Computed values

PET-OMat-S (machine-learned potential) gives monoclinic Cu$_{2}$V$_{2}$O$_{7}$ (copper(II) pyrovanadate) in No. 12 a Voigt–Reuss–Hill shear modulus of 17.55 GPa, a Hill Young's modulus E$_{H}$ of 44.58 GPa, a Poisson's ratio from the Hill-averaged bulk and shear moduli of 0.270, a speed of sound (longitudinal, polycrystalline) of 4.027 km/s, a transverse wave speed c$_{T}$ in a polycrystalline solid of 2.259 km/s and a θ$_{D}$^el of 303.7 K.

PET-MAD-S 1.6 (machine-learned potential) predicts that monoclinic In$_{2}$Al$_{2}$As$_{3}$P in No. 6 has a Voigt–Reuss–Hill shear modulus of 34.25 GPa, a Hill Young's modulus E$_{H}$ of 87.03 GPa, a Poisson's ratio from the Hill-averaged bulk and shear moduli of 0.271, an empirical-model Hv of 5.172 GPa, a speed of sound (longitudinal, polycrystalline) of 4.911 km/s and a transverse wave speed c$_{T}$ in a polycrystalline solid of 2.755 km/s.

When TiCu (amorphous) is measured, the Young's modulus is 96.7 GPa (293 K). EAM (force field) predicts that TiCu in P-6m2 (remark: doubtful: it relaxed to a cell whose proportions differ from the given one's by over 8%) has a Voigt–Reuss–Hill shear modulus of 33.44 GPa, a Hill Young's modulus E$_{H}$ of 89.95 GPa, an elastic stiffness coefficient c$_{11}$ of 137.1 GPa, an elastic stiffness coefficient c$_{12}$ of 93.71 GPa, an elastic stiffness coefficient c$_{13}$ of 55.81 GPa and an elastic stiffness coefficient c$_{33}$ of 184.6 GPa.

When SnSe (α, Pnma) is measured, the shear modulus is 16 GPa, the Young's modulus is 39 GPa and the Poisson's ratio is 0.22. PET-OMAD-S (machine-learned potential) gives rock-salt tin(II) selenide a Voigt–Reuss–Hill shear modulus of 22.55 GPa, a Hill Young's modulus E$_{H}$ of 59.76 GPa, an elastic stiffness coefficient c$_{11}$ of 137.4 GPa, an elastic stiffness coefficient c$_{12}$ of 16.62 GPa, an elastic stiffness coefficient c$_{44}$ of 9.97 GPa and a Poisson's ratio from the Hill-averaged bulk and shear moduli of 0.325.

PBE+D3(BJ) predicts that trigonal ZrS$_{2}$ (zirconium(IV) sulfide) in No. 164 has a Voigt–Reuss–Hill shear modulus of 27.73 GPa, a Hill Young's modulus E$_{H}$ of 67.35 GPa, an elastic stiffness coefficient c$_{11}$ of 136.9 GPa, an elastic stiffness coefficient c$_{12}$ of 26.47 GPa and an elastic stiffness coefficient c$_{13}$ of 8.82 GPa.

When C (diamond, Fd-3m) is measured, the shear modulus is 540 GPa and the Young's modulus is 1000 GPa (298 K). Tersoff (force field) predicts that rhombohedral C (carbon) in No. 148 has a Voigt–Reuss–Hill shear modulus of 345.4 GPa, a Hill Young's modulus E$_{H}$ of 813.0 GPa, an elastic stiffness coefficient c$_{11}$ of 807.0 GPa, an elastic stiffness coefficient c$_{12}$ of 123.6 GPa, an elastic stiffness coefficient c$_{13}$ of 97.90 GPa and an elastic stiffness coefficient c$_{33}$ of 1720 GPa.

r2SCAN gives ScGaO3 in R32 a Voigt–Reuss–Hill shear modulus of 90.12 GPa, a Hill Young's modulus E$_{H}$ of 236.4 GPa, an elastic stiffness coefficient c$_{11}$ of 356.8 GPa, an elastic stiffness coefficient c$_{12}$ of 166.5 GPa and an elastic stiffness coefficient c$_{13}$ of 134.4 GPa.

Measurements on Si3N4 (phase not stated) find a shear modulus of 122 GPa and a Young's modulus of 300 GPa (ceramic, hot pressed). GFN1-xTB (tight binding) predicts that willemite-II trisilicon tetranitride in No. 220 has a Voigt–Reuss–Hill shear modulus of 102.8 GPa, a Hill Young's modulus E$_{H}$ of 266.0 GPa and a total-energy difference E − E_P63/m of 105.7 meV atom⁻¹.

SevenNet-l3i5 (machine-learned potential) predicts that Ga3AlN2As2 in P-4m2 (remark: doubtful: it relaxed to a cell whose proportions differ from the given one's by over 8%) has a Voigt–Reuss–Hill shear modulus of 33.18 GPa, a Hill Young's modulus E$_{H}$ of 88.51 GPa, an elastic stiffness coefficient c$_{11}$ of 131.3 GPa, an elastic stiffness coefficient c$_{12}$ of 51.29 GPa, an elastic stiffness coefficient c$_{13}$ of 78.36 GPa and an elastic stiffness coefficient c$_{33}$ of 123.3 GPa.

MACE-MPA-0 (machine-learned potential) gives rhombohedral AgLiBi$_{2}$O$_{6}$ in No. 146 a Voigt–Reuss–Hill shear modulus of 29.88 GPa, a Hill Young's modulus E$_{H}$ of 80.36 GPa, an elastic stiffness coefficient c$_{11}$ of 142.8 GPa, an elastic stiffness coefficient c$_{12}$ of 79.84 GPa, an elastic stiffness coefficient c$_{13}$ of 56.91 GPa and an elastic stiffness coefficient c$_{33}$ of 114.6 GPa.

MACE-MPA-0 (machine-learned potential) predicts that cubic Mo$_{3}$Ni in No. 221 (lattice fixed to that of Fe$_{3}$Ni) has a Voigt–Reuss–Hill shear modulus of 144.9 GPa, a Hill Young's modulus E$_{H}$ of 402.4 GPa, an elastic stiffness coefficient c$_{11}$ of 693.0 GPa, an elastic stiffness coefficient c$_{12}$ of 556.8 GPa, an elastic stiffness coefficient c$_{44}$ of 238.9 GPa and a Poisson's ratio from the Hill-averaged bulk and shear moduli of 0.389.

MACE-MPA-0 (machine-learned potential) predicts that orthorhombic Pb$_{3}$HfTi$_{2}$O$_{9}$ in No. 25 has a Voigt–Reuss–Hill shear modulus of 21.43 GPa, a Hill Young's modulus E$_{H}$ of 58.34 GPa, a Poisson's ratio from the Hill-averaged bulk and shear moduli of 0.361, a speed of sound (longitudinal, polycrystalline) of 3.454 km/s, a transverse wave speed c$_{T}$ in a polycrystalline solid of 1.609 km/s and a θ$_{D}$^el of 224.3 K.

Measurements on PbZr0.5Ti0.5O3 (alloy) find a shear modulus of 30 GPa (ceramic, sample possibly porous). MACE-MPA-0 (machine-learned potential) gives orthorhombic Pb$_{2}$TiZrO$_{6}$ in No. 25 (remark: doubtful: it relaxed to a cell whose proportions differ from the given one's by over 8%) a Voigt–Reuss–Hill shear modulus of 24.01 GPa, a Hill Young's modulus E$_{H}$ of 63.98 GPa, a Poisson's ratio from the Hill-averaged bulk and shear moduli of 0.332, a speed of sound (longitudinal, polycrystalline) of 3.613 km/s, a transverse wave speed c$_{T}$ in a polycrystalline solid of 1.811 km/s and a θ$_{D}$^el of 246.7 K.

EAM (force field) gives rhombohedral Fe$_{3}$Pb$_{2}$ in No. 166 a Voigt–Reuss–Hill shear modulus of 26.95 GPa, a Hill Young's modulus E$_{H}$ of 72.95 GPa, an elastic stiffness coefficient c$_{11}$ of 116.8 GPa, an elastic stiffness coefficient c$_{12}$ of 66.43 GPa, an elastic stiffness coefficient c$_{13}$ of 56.91 GPa and an elastic stiffness coefficient c$_{33}$ of 154.5 GPa.

PBE predicts that trigonal Cd$_{3}$HgS$_{3}$Se in No. 156 has a Voigt–Reuss–Hill shear modulus of 15.81 GPa, a Hill Young's modulus E$_{H}$ of 42.93 GPa, an elastic stiffness coefficient c$_{11}$ of 72.96 GPa, an elastic stiffness coefficient c$_{12}$ of 42.10 GPa, an elastic stiffness coefficient c$_{13}$ of 35.42 GPa and an elastic stiffness coefficient c$_{33}$ of 81.74 GPa.

PET-OMat-S (machine-learned potential) gives trigonal CrMnPBi in No. 156 a Voigt–Reuss–Hill shear modulus of 34.03 GPa, a Hill Young's modulus E$_{H}$ of 86.49 GPa, an elastic stiffness coefficient c$_{11}$ of 98.50 GPa, an elastic stiffness coefficient c$_{12}$ of 50.87 GPa, an elastic stiffness coefficient c$_{13}$ of 33.84 GPa and an elastic stiffness coefficient c$_{33}$ of 132.7 GPa.